PBEsol ΔSCF on r²SCAN geometries gives Bi on Ge's site next to N on Ge's site in diamond-cubic Ge (Fd-3m) (at the measured lattice, charge 0, atom: Bi with 3 Ge at 2.69 to 2.70 Å and 1 N at 3.00 Å, part of the defect) (remark: such values missed their lab check, which had only other elements; one k-point can split like atoms by about 0.3 eV; the frozen core may make Bi's shifts too large) a core-level Bi 4f binding-energy shift (relative to Bi on Ge's site at charge +1) of -0.73 eV.